Simulation summary

We ran DFT (r2SCAN) on oxygen vacancy near the a-HfO2/a-In3GaZn2O8 interface (0.5 Å into the amorphous In3GaZn2O8 from interface 2, total charge +1, reaction: H in the O vacancy → the vacancy + H on a nearby anion) (remark: one path at one site in one model; may include a change elsewhere in the stack; the products have a lower arrangement; only H's modes are counted; not checked against measurements) and found that its ZPE(TS) − ZPE(initial state), H isotope is -0.053 eV, its zero-point energy of the transition state minus that of the reactant state, with deuterium is -0.037 eV, its ZPE correction to the reverse activation energy (H) is -0.153 eV, its zero-point contribution to the barrier of the back reaction with deuterium is -0.108 eV, its ZPE correction to the reaction energy (H) is 0.100 eV and its ZPE(final state) − ZPE(initial state), D isotope is 0.071 eV. We ran ωB97M-V//ωB97X-D3(BJ) on gaseous AsCl2(NHtBu) (name: (tert-butylamino)dichloroarsine) (remark: the ion is at best metastable) and found that its ΔE for cation relaxation from the neutral equilibrium structure is -0.64 eV. We ran B2GP-PLYP-D3(BJ)//ωB97X-D3(BJ) on the gas-phase dissociative ionization e⁻ + ZrCl3(NC4H8) → ZrCl3⁺ + NC4H8 + 2 e⁻ (ligand: pyrrolidino) (remark: not checked against measurements) and found that its thermodynamic threshold (T = 0 K) is 11.83 eV. We ran r2SCAN+rVV10 on the reaction Si-O + H2O → Si-OH + H-O of one molecule with one Si-O bond in densified glassy SiO2 (product of attack on a representative 1.61 Å Si–O bond, attacked Si initially coordinated by 4 O, leaving O by 2 Si at 143° to that bond) (remark: the glass is a bond-switching model) and found that its Si–O distance for the scissile bond (attacked to departing atom) is 2.97 Å, its distance of the molecule's oxygen atom from the attacked silicon atom is 1.64 Å, its distance d(O–H) between the molecule's O and the H being transferred is 3.36 Å and its distance of the transferred hydrogen atom from the leaving oxygen atom is 0.97 Å. When atomic Cl adsorbed on Ru(0001), with a quarter layer of O in hcp hollows (2×2) (coverage 0.99 per nm²) is calculated with rev-vdW-DF2, the d_min(Cl_ads-Ru_surf) is 2.48 Å. We ran CCSD(T)//ωB97X-D3(BJ) on the ionizing electron–Ir(CO)(PF3) collision in the gas phase that yields the Ir(PF3) cation, a neutral CO fragment and 2 free electrons (remark: not checked against measurements) and found that its thermodynamic threshold (T = 0 K) is 10.26 eV. When CH3CNCH2(ads) → CH2CNCH2(ads) + H(ads) on NiSi(111) with mixed Ni/Si termination is calculated with harmonic transition-state theory on rev-vdW-DF2 (remark: this method missed its lab check on barriers), the log10 of the rate constant of the forward reaction in s⁻¹ at 200 °C is 2.4, the log10 of the rate constant of the forward reaction in s⁻¹ at 300 °C is 4.2 and the log10 of the rate constant of the forward reaction in s⁻¹ at 400 °C is 5.4. We ran RPBE//rev-vdW-DF2 on Si3H8* + Cl* → SiH3SiH2SiH2* + HCl* on the Si-terminated (10-11) surface of hexagonal MoSi2 (remark: a lower path, on which other bonds change too, may exist) and found that its activation barrier from reactants adsorbed at infinite separation is 1.74 eV. When P42/nmc-phase ZrO2 whose cation sites are 6.25% La and whose anion sites are 3.12% H (σ = 0, single SQS configuration, Zr30La2O62H2) is calculated with DFT (LDA) (remark: not checked against measurements), the computed energy band gap (counting any defect levels) is 3.59 eV. We ran B2GP-PLYP-D3(BJ)//ωB97X-D3(BJ) on the gas-phase dissociative electron attachment e⁻ + Hf(NMe2)3(NEtMe) → Hf(NMe2)2(NEtMe)⁻ + NMe2 (remark: not checked against measurements) and found that its thermodynamic threshold (T = 0 K) is 4.03 eV. When Si (Fd-3m, No. 227) (compressive loading in the [111] direction, uniaxial stress state) is calculated with DFT (r2SCAN), the E_strain at 0.8% compressive strain is 0.8 meV per atom, the E_strain at 2% compressive strain is 4.9 meV per atom, the E_strain at 4% compressive strain is 20.0 meV per atom, the E_strain at 6% compressive strain is 45.6 meV per atom, the E_strain at 8% compressive strain is 81.7 meV per atom and the E_strain at 10% compressive strain is 127.9 meV per atom. We ran HSE06 on r2SCAN geometries on a Ga atom (neighbours O at 1.80, 1.88 and 1.88 Å; nearest metal Ga at 2.67 Å; 1.84 Å from the defect) with the most spin in its sphere at an O vacancy holding one H (charge 0; as H on metal; the missing O was bonded to 3 Ga; nearest metals Ga at 1.5 Å, Ga at 1.8 Å, Ga at 2.1 Å, Ga at 3.2 Å and Ga at 3.7 Å) in a-GaZnO (Ga:Zn = 5:1) (remark: not checked against measurements; a learned potential made the glass; this method's Ga and In couplings were 30 to 70% too small in two measured radicals; the isotropic part lacks core polarization; this form is never the stable one in HSE06) and found that its ⁶⁹Ga isotropic hyperfine coupling constant is 1627 MHz, its principal hyperfine parameter A_ii(⁶⁹Ga), smallest by absolute value is 1554 MHz, its intermediate-magnitude principal value of the ⁶⁹Ga hyperfine tensor is 1555 MHz and its ⁶⁹Ga hyperfine tensor eigenvalue of greatest magnitude is 1773 MHz. When rhodium cluster (n = 3) on a bare TiN(100) substrate (best structure from the search, no reaction with the substrate) is calculated with r2SCAN+rVV10 (remark: this method missed its lab check), the E_b = [n E_adatom/slab − E_cluster/slab − (n − 1) E_slab]/n is 0.49 eV, the detachment energy of one atom to an isolated adatom is 0.80 eV, the energy per atom above the bulk-metal reference is 1.54 eV and the average binding energy per atom of the supported cluster, free-atom reference (positive = bound) is 4.25 eV. When a zirconium–vacancy defect pair (Zr_{Al}–V_{Al}) in w-AlN (energetically preferred configuration in each charge state) is calculated with DD-r2SCAN (remark: not checked against measurements), the trace of the relaxation volume tensor for q = -2, E_F at the VBM is 10.9 Å3, the relaxation volume ΔV_rel of the -2 charge state, Fermi energy at the conduction band edge is -3.1 Å3, the dE_f/dε_∥ ((001) biaxial strain, tension positive, charge state -2, E_F = E_VBM) is -674 meV/%, the strain derivative of the defect formation energy for uniaxial stress along [100] (tensile strain positive), charge state -2, E_F at the VBM, minimum over defect orientations is -259 meV/% and the upper limit over orientations of the formation energy vs. tensile strain slope, uniaxial stress along [100], charge -2, Fermi energy at the valence band edge is -230 meV/%. We ran hybrid DFT (HSE06) on an O atom (bonded to 2 Si at 1.65 to 1.66 Å with an angle of 137°; 2.4 Å from the defect's centre; 0.1 Å into the Si from the Si/SiO2 interface at the channel's upper face) at a Si dangling bond (backed by two Si and one O) with added Br (charge 0; 0.2 Å into the Si from the Si/SiO2 interface at the channel's upper face) in a stack of HfO2 on SiO2/Si(001) (remark: one small model of the interface) and found that its O IAO charge (ground state) is -0.89 e. When In-Y co-doped wurtzite AlN with 16.7% In and 16.7% Y on the cation sites (σ = 0, single SQS configuration, Al32In8Y8N48) is calculated with DFT (r2SCAN), the c-axis longitudinal acoustic velocity with piezoelectric stiffening is 8.19 km s⁻¹. We ran rev-vdW-DF2 on HMe-amd adsorbed on Al/Rh-terminated RhAl(110) (HMe-amd: N,N'-dimethylacetamidine) (remark: this method missed its lab check on binding energies) and found that its harmonic Gibbs free energy of adsorption at 10 Pa and 200 °C is 0.18 eV, its harmonic Gibbs free energy of adsorption at 10 Pa and 300 °C is 0.51 eV and its harmonic Gibbs free energy of adsorption at 10 Pa and 400 °C is 0.82 eV. We ran PBE0-D3(BJ)//ωB97X-D3(BJ) on the gas-phase dissociative electron attachment e⁻ + Si(iBu)F3 → SiF3⁻ + iBu (remark: not checked against measurements) and found that its thermodynamic threshold (T = 0 K) is 1.77 eV. When the ligand transfer O* + NbF5 → O-NbF4* + F*, which hands F to a top Zn atom (originally bonded to 3 O) on bare wz-ZnO(10-10) (1.34 nm² surface cell) is calculated with HSE06-D3(BJ)//r2SCAN+rVV10 (remark: not checked against measurements), the reactant adsorption energy before reaction (negative means binding) is -2.85 eV and the reaction energy from the separated reactants to the product is -2.53 eV. We ran r2SCAN + Boltzmann transport with a constant mean free path on LaCuSb2 (P4/nmm, No. 129) (geometry optimized at the r²SCAN level) (remark: this method missed its lab check; without dispersion, so weakly bound layers or chains may lie too far apart; the mean Hall coefficient's sign depends on the scattering that is assumed; so anisotropic that a polycrystal's value can lie far from the mean) and found that its ordinary low-field Hall coefficient R_H for B ∥ a at 295 K (negative for electrons) is 12.2 ×10⁻¹⁰ m³/C, its normal Hall coefficient at 295 K in a weak magnetic field parallel to c (negative for n-type conduction) is 5.84 ×10⁻¹⁰ m³/C and its direction-averaged ordinary low-field Hall coefficient R_H at 295 K (negative for electrons) is 10.1 ×10⁻¹⁰ m³/C. When the reaction Rh(C2H4)2Cp(g) + 9 HCOOH(g) → Rh(s) + 18 CO(g) + 31/2 H2(g) is calculated with rev-vdW-DF2 (remark: this method missed its lab check, putting depositions too far uphill), the electronic contribution to the reaction energy is 21.42 eV, the ΔG_rxn (200 °C, each gas at 1 bar) is 2.09 eV, the ΔG_rxn (300 °C, each gas at 1 bar) is -1.12 eV and the ΔG_rxn (400 °C, each gas at 1 bar) is -4.36 eV. We ran r2SCAN+rVV10//rev-vdW-DF2 on the (111) surface plane of Ni2Si (Pnma, No. 62) (outer planes as cut: Ni2/Si/Si/Ni at depths of 0.0/0.2/0.4/1.0 Å, axes: 5.0 × 3.7 × 7.0 Å) (remark: not checked against measurements) and found that its surface energy σ (at mid-range chemical potentials) is 2.69 J/m². When the reaction Hf(NMe2)4 → HfC8H24N4(H)* (in which the surface's O-H bond parts, with what it took from the surface in brackets; Hf(NMe2)4 = tetrakis(dimethylamido)hafnium) at a full inhibitor layer of (dimethylamino)trimethylsilane (bound by SiMe3(NMe2) + H* → SiC3H9* + C2H7N; 2.5 per nm²), less one molecule per cell, on amorphous HfO2 with 6.7 OH per nm² (1.19 nm² cell) is calculated with ωB97M-V//r2SCAN+rVV10 (remark: not checked against measurements; from a constrained structure, not a true saddle; one patch of a glass that a learned potential made), the transition-state energy referenced to the reactants at infinite separation is -0.93 eV, the E_TS − E_IS, with the adsorbed state as initial state (IS) is 0.21 eV and the transition-state energy difference between the inhibited and uninhibited surfaces (inhibited − uninhibited, each at its best site) is 1.71 eV. We ran PBEsol on HSE06 geometries on a hydrogen–oxygen defect pair (H_{i}–O_{i}) in ordered Hf0.5Zr0.5O2 (Pc, No. 7) (polar orthorhombic phase, Hf and Zr in alternate (001) planes, charge 0, spin 1/2, about C1 symmetry, nucleus: Hf with 8 O at 2.10 to 2.64 Å, 2.13 Å from the atom with the most spin) (remark: this charge is never the stable one; the isotropic part lacks core polarization) and found that its Hf-177 isotropic HFCC is -10.6 MHz and its dipolar ¹⁷⁷Hf hyperfine coupling constant T (A∥ = a_iso + 2T) is 0.60 MHz. When Ca5Si3 (I4/mcm, No. 140) (geometry optimized at the r²SCAN level) is calculated with DFT (PBEsol) (remark: the structure isn't fully relaxed), the mean Fermi velocity v_F is 2.09 ×10⁵ m/s. We ran transition-state theory on ωB97M-V//r2SCAN+rVV10 on the reaction N-H* + Ru(EtCp)2 → N-Ru(EtCp)* + EtCpH (Ru(EtCp)2 = bis(ethylcyclopentadienyl)ruthenium) at a full inhibitor layer of 2,2,6,6-tetramethyl-3,5-heptanedione (enol) (bound by Hthd + NH2* → C11H19O2* + NH3; 1.7 per nm²), less one molecule per cell, on amorphous Si3N4 surface with 4.3 NH2 nm⁻² and 4.3 NH nm⁻² (cell footprint 1.16 nm², gas pressure set to 10 Pa) (remark: not checked against measurements; crowded by its periodic images; its edge-sharing tetrahedra may be unusually reactive; one patch of a glass that a learned potential made; the reference layer relaxed to a lower form; the slab has a lower form; with estimated vibrations) and found that its Arrhenius activation energy of the surface reaction starting from the adsorbed state at 250 °C is 2.88 eV, its common logarithm of the forward reaction rate coefficient (per second, from the adsorbed state) at 250 °C is -14.8 and its log10 of forward reaction events per site per second at 250 °C, disregarding the reverse reaction is -18.4. We ran r2SCAN+rVV10 on the reaction benzotriazole → C6H5N3* (with its ring open) on bare molybdenum(110) (1.12 nm² supercell) (remark: this method missed its lab check on barriers) and found that its E_TS − E_IS, with the adsorbed state as initial state (IS) is 0.17 eV and its transition-state energy referenced to the reactants at infinite separation is -3.91 eV. We ran DFT (PBEsol) on a (110) superlattice of perovskite SrTiO3 and SrHfO3 (1 and 1 cation planes in turn, stress-free, space group P21, pseudocubic axes a ≤ b) (remark: not checked against measurements) and found that its a-axis lattice constant is 3.971 Å, its unit cell parameter b is 3.975 Å, its c-axis length is 4.046 Å, its cell volume per formula unit is 63.85 Å3, its mean angle subtended at a shared anion by adjacent octahedral cations is 161.6 degrees and its largest absolute difference between a cell angle and 90° is 0.1 degrees. When gaseous WS2 (name: tungsten disulfide) is calculated with binary-encounter-Bethe (BEB) theory on Hartree-Fock orbitals with an ωB97M-V threshold (remark: not checked against measurements; Hartree-Fock's electronic state may differ from DFT's; a ground state's spin is unsure), the total electron ionization cross section at 10 eV is 0.306 Å², the total electron ionization cross section at 12 eV is 1.09 Å², the total electron ionization cross section at 15 eV is 3.34 Å², the total electron ionization cross section at 20 eV is 6.48 Å², the total electron ionization cross section at 30 eV is 10.0 Å² and the total electron ionization cross section at 50 eV is 12.2 Å². We ran harmonic transition-state theory on r2SCAN+rVV10//rev-vdW-DF2 on dissociation of adsorbed AlHF2 into AlF2* and H* on Al-terminated Al3Ti(110) (remark: the same calculation in rev-vdW-DF2 missed its lab check on barriers) and found that its log10 of the rate constant of the forward reaction in s⁻¹ at 200 °C is 9.9, its log10 of the rate constant of the forward reaction in s⁻¹ at 300 °C is 10.5, its log10 of the rate constant of the forward reaction in s⁻¹ at 400 °C is 11.0, its log10 of the reverse rate constant in s⁻¹ at 300 °C, per site at unit coverages is 10.8 and its log10 of the reactive sticking probability at 300 °C is 0.0. We ran PBE0-D3(BJ)//ωB97X-D3(BJ) on the gas-phase ion-pair formation e⁻ + Htfac → CH3C(O)CHCCF3⁺ (as loosely held pieces) + OH⁻ + e⁻ (parent molecule: trifluoroacetylacetone (enol)) (remark: not checked against measurements) and found that its thermodynamic threshold (T = 0 K) is 11.48 eV. We ran r2SCAN + a Boltzmann size-effect model on Au2Be (I4/mmm, No. 139) (single-crystalline, (100) top surface, I ∥ [010], specularity parameter p = 0 at all surfaces) (remark: not checked against measurements; its bulk resistivity comes from a calculation that missed its lab check) and found that its film resistivity ρ at t = 5 nm, T = 295 K is 18.0 micro-ohm cm, its film resistivity ρ at t = 10 nm, T = 295 K is 13.1 micro-ohm cm and its film resistivity ρ at t = 20 nm, T = 295 K is 10.5 micro-ohm cm.